{"compound": "SiH2I2 adsorbed on Cl-terminated Ge(100)-(2×1) with one Cl per dimer atom", "system": "coverage 0.78 per nm², intact", "method": "r²SCAN+rVV10", "remark": "at best metastable, as a reacted form is lower in r2SCAN+rVV10", "d_min(Si_ads···Cl_surf), nonbonded [Å]": 3.56, "largest change in d(I–Si) from the free to the adsorbed molecule [Å]": 0.005, "largest change in d(Si–H) from the free to the adsorbed molecule [Å]": -0.002}